First-principles data

Formula  Space group  Theory  Result
AlCrWO6  P-31c  r²SCAN+U shifted to the HSE06 gap  long-wavelength index of refraction 2.27; optical dielectric constant 5.14; n(589 nm) 2.36; long-wavelength birefringence 0.048; birefringence (λ = 589 nm) 0.037; Abbe value 17
ScAg2Bi  P4/mmm  DFT (r2SCAN)  electric field gradient (EFG) V$_{zz}$ at bismuth nuclei 83.6 ×10²¹ V/m²; asymmetry parameter η of the Bi EFG tensor 0.00; modulus of the bismuth nuclear quadrupole coupling e²Qq/h 853 MHz; Bi NQR frequency ν$_{NQR}$ (highest line) 142 MHz
barium scandium protactinium oxide (Ba2ScPaO6)  Fm-3m, #225  DFT (r2SCAN)  atomic volume 15.7 Å3/atom
Ba$_{6}$SbI$_{5}$  C2/m  r²SCAN+rVV10  mean atoms-in-molecules (AIM) basin volume for Ba 31.6 Å3; mean atoms-in-molecules (AIM) basin volume for Sb 58.2 Å3; mean atoms-in-molecules (AIM) basin volume for I 51.7 Å3